We ran CCSD(T)//ωB97X-D3(BJ) on the gas-phase dissociative electron attachment e⁻ + AlMe3(OH2) → AlMe2(OH2) + CH3⁻ (remark: not checked against measurements) and found that its Eth (thermochemical, 0 K) is 3.62 eV.
We ran PBE0-D3(BJ)//ωB97X-D3(BJ) on the gas-phase dissociative electron attachment e⁻ + HfCp(NH2)2 → Hf(NH2)2⁻ + Cp (remark: not checked against measurements) and found that its Eth (thermochemical, 0 K) is 4.15 eV.
When the gas-phase ion-pair formation e⁻ + ZnMe(NSi2H6) → ZnMe⁺ + NSi2H6⁻ + e⁻ is calculated with PBE0-D3(BJ)//ωB97X-D3(BJ) (remark: not checked against measurements), the Eth (thermochemical, 0 K) is 8.38 eV.
When the gas-phase ion-pair formation e⁻ + Te(SiMe3)Cl → Te(SiMe3)⁺ + Cl⁻ + e⁻ is calculated with CCSD(T)//ωB97X-D3(BJ) (remark: not checked against measurements), the Eth (thermochemical, 0 K) is 6.98 eV.
We ran PBE0-D3(BJ)//ωB97X-D3(BJ) on the gas-phase DI channel e⁻ + NbF2Cl2 → 2e⁻ + NbF2Cl⁺ + Cl (remark: not checked against measurements) and found that its Eth (thermochemical, 0 K) is 12.43 eV.
We ran PBE0-D3(BJ)//ωB97X-D3(BJ) on NH2⁻ formation from gaseous Y(NH2)3 by electron-induced ion-pair dissociation, leaving Y(NH2)2⁺ (remark: not checked against measurements) and found that its Eth (thermochemical, 0 K) is 8.95 eV.
When electron-impact ion-pair formation from gas-phase BOCl giving BO⁺ and Cl⁻ is calculated with PBE0-D3(BJ)//ωB97X-D3(BJ) (remark: not checked against measurements), the Eth (thermochemical, 0 K) is 14.88 eV.
When the dissociation of an isolated AlCl(OH2) molecule into Al(OH2) and Cl⁻ upon capture of a free electron is calculated with B2GP-PLYP-D3(BJ)//ωB97X-D3(BJ) (remark: not checked against measurements; a structure keeps a stray imaginary mode), the Eth (thermochemical, 0 K) is 1.62 eV.
When the gas-phase dissociative electron attachment e⁻ + GaH2(OEt) → GaH(OEt) + H⁻ is calculated with CCSD(T)//ωB97X-D3(BJ) (remark: not checked against measurements), the Eth (thermochemical, 0 K) is 2.69 eV.
When the gas-phase ion-pair formation e⁻ + GeHMe2 → GeMe2⁺ + H⁻ + e⁻ is calculated with PBE0-D3(BJ)//ωB97X-D3(BJ) (remark: not checked against measurements), the Eth (thermochemical, 0 K) is 9.45 eV.
We ran CCSD(T)//ωB97X-D3(BJ) on the process e⁻ + CoCl2(NH2) → CoCl2⁻ + NH2 (DEA, gas phase) (remark: not checked against measurements) and found that its Eth (thermochemical, 0 K) is -1.05 eV.
We ran ωB97M-V//ωB97X-D3(BJ) on the dissociative (e,2e) reaction of gas-phase SiOClBr leading to neutral SiClBr and the O⁺ ion (remark: not checked against measurements) and found that its Eth (thermochemical, 0 K) is 19.14 eV.
We ran ωB97M-V//ωB97X-D3(BJ) on the gas-phase dissociative ionization e⁻ + SiH3I → SiH3 + I⁺ + 2 e⁻ (remark: not checked against measurements) and found that its Eth (thermochemical, 0 K) is 13.43 eV.
We ran B2GP-PLYP-D3(BJ)//ωB97X-D3(BJ) on electron-impact ion-pair formation from gas-phase GeClBr3 giving GeBr3⁺ and Cl⁻ (remark: not checked against measurements) and found that its Eth (thermochemical, 0 K) is 8.17 eV.
When electron-impact ion-pair formation from gas-phase SeBr4 giving SeBr3⁺ and Br⁻ is calculated with ωB97M-V//ωB97X-D3(BJ) (remark: not checked against measurements), the Eth (thermochemical, 0 K) is 5.70 eV.
We ran r2SCAN-D4//ωB97X-D3(BJ) on the dissociation of an isolated InO(OH) molecule into In(OH) and O⁻ upon capture of a free electron (remark: not checked against measurements) and found that its Eth (thermochemical, 0 K) is 1.05 eV.
When the gas-phase DI channel e⁻ + GaF3(C2H4) → 2e⁻ + GaF2(C2H4)⁺ + F is calculated with PBE0-D3(BJ)//ωB97X-D3(BJ) (remark: not checked against measurements), the Eth (thermochemical, 0 K) is 12.75 eV.
When the gas-phase dissociative ionization e⁻ + InEt2(hmds) → InEt(hmds)⁺ + C2H5 + 2 e⁻ (hmds: bis(trimethylsilyl)amido) is calculated with PBE0-D3(BJ)//ωB97X-D3(BJ) (remark: not checked against measurements), the Eth (thermochemical, 0 K) is 7.91 eV.
We ran B2GP-PLYP-D3(BJ)//ωB97X-D3(BJ) on the dissociation of an isolated CF3CH2CH3 molecule into CF3CH2CH2 and H⁻ upon capture of a free electron (parent molecule: 1,1,1-trifluoropropane) (remark: not checked against measurements) and found that its Eth (thermochemical, 0 K) is 3.76 eV.
When the gas-phase ion-pair formation e⁻ + TeHEt → TeH⁻ + C2H5⁺ + e⁻ is calculated with ωB97M-V//ωB97X-D3(BJ) (remark: not checked against measurements), the Eth (thermochemical, 0 K) is 8.12 eV.
We ran PBE0-D3(BJ)//ωB97X-D3(BJ) on the gas-phase dissociative electron attachment e⁻ + Mo(NMe2)2 → Mo(NMe2) + NMe2⁻ (remark: not checked against measurements) and found that its Eth (thermochemical, 0 K) is 2.69 eV.
We ran PBE0-D3(BJ)//ωB97X-D3(BJ) on dissociative electron attachment to gas-phase CHF2CN yielding CF2CN⁻ + H (parent molecule: difluoroacetonitrile) (remark: not checked against measurements) and found that its Eth (thermochemical, 0 K) is 2.09 eV.
When the gas-phase dissociative electron attachment e⁻ + Rh(PF3)2 → Rh(PF3) + PF3⁻ is calculated with r2SCAN-D4//ωB97X-D3(BJ) (remark: not checked against measurements), the Eth (thermochemical, 0 K) is 1.98 eV.
We ran ωB97M-V//ωB97X-D3(BJ) on the gas-phase ion-pair formation e⁻ + AlBr3(thf) → AlBr3⁻ + THF⁺ + e⁻ (thf: tetrahydrofuran) (remark: not checked against measurements) and found that its Eth (thermochemical, 0 K) is 9.36 eV.